1. amorphous multicomponent oxide with In, Ga and Zn cations in a mole ratio of 3:1:1, In atom (bonded to 6 O; 2.73 Å from the defect) at interstitial H (charge +1; as a hydroxyl; nearest metals In at 2.6 Å, In at 2.7 Å, Zn at 2.9 Å, In at 2.9 Å and In at 3.1 Å): HSE06 on r²SCAN geometries (remark: such values missed their lab check, which had only other elements; a learned potential made the glass) quadrupole coupling C_Q of ¹¹⁵In -251 MHz